First-principles data

With r2SCAN+rVV10 and r2SCAN, we obtain for cubic Na3SbSe4 (space group I-43m) a C11 of 39.4 GPa, a C12 of 16.6 GPa and a C44 of 4.2 GPa.
With r2SCAN and HSE06, we obtain for Nd3MnAlS7 (space group P6_3) a C11 of 112 GPa, a C12 of 36.2 GPa, a C13 of 49.2 GPa, a C33 of 72.0 GPa and a C44 of 40.1 GPa.
Calculations on Sn2P2S6 (space group Pc) with r2SCAN yield a C11 of 45.4 GPa, a C12 of 7.2 GPa, a C13 of 8.7 GPa, a C22 of 23.7 GPa, a C23 of 10.9 GPa and a C33 of 19.5 GPa.
With r2SCAN, we obtain for Na2Ca3Ta2O9 (space group R32) a C11 of 115 GPa, a C12 of 25.4 GPa, a C13 of 42.9 GPa, a C33 of 262 GPa, a C44 of 37.6 GPa and a C14 of -5.4 GPa.